Calculated properties

optB88-vdW run on Hf5Ga3 (space group P63/mcm) finished: density of electronic states g(E) within roughly 0.4 eV on either side of the Fermi level = 0.678 states/eV per atom
DFT-PBEsol run on CoNiSi2 (space group Pmc2_1), (010) facet, 11.5 Å thick finished: surface energy γ = 3.3 J m⁻²
PBE+D3(BJ) run on InN (space group F-43m), neutral In interstitial, 32-atom cell, In-rich (remark: doubtful: it includes the strain energy of another functional's geometry) finished: formation enthalpy = 6.9 eV
DFT-PBEsol run on V5B2Si T2 phase, point defect C_B, 25% C substitution finished: density of electronic states g(E) within roughly 0.4 eV on either side of the Fermi level = 0.390 states/eV per atom